Computed values

ZrRuN₂ (R3̄m), +1.5% uniaxial deformation along [112̄0] / GW (G0W0@PBEsol) / calculated band gap 0.9 eV
Ti2VTa2C5 (R-3m) / PET-MAD-S 1.6 (machine-learned potential) / lowest optical phonon at the zone centre (negative if imaginary) 87.73 cm⁻¹
Ti₃VO₈ (Cmmm) / TPSS / largest spin moment on one atom 0.877 μB
AuSn8Sb (C222) / MACE-MPA-0 (machine-learned potential) / volume 28 Å³ per atom